Calculated properties

When orthorhombic MgZn2O3 (Immm) is calculated with DFT (r2SCAN), the electronic dielectric permittivity εel (r2SCAN meta-GGA) is 4.10.